Crystal & Symmetry & Functional & Result \\
\hline
monoclinic FeNbO₄ & P2/c, #13 & r2SCAN+U & electrons per atom (filled shells, Fe 3d) 5.6; band centre from the valence band top (filled shells, Fe 3d) -5.74 eV; electrons per atom (filled shells, Nb 4d) 2.5; band centre from the valence band top (filled shells, Nb 4d) -3.78 eV; electrons per atom (filled shells, O 2p) 5.0; band centre from the valence band top (filled shells, O 2p) -2.57 eV \\
CaNiF5 & P21/c & r2SCAN+U & hole mass (along c) 1.2 m_e; hole mass (along b) 49 m_e \\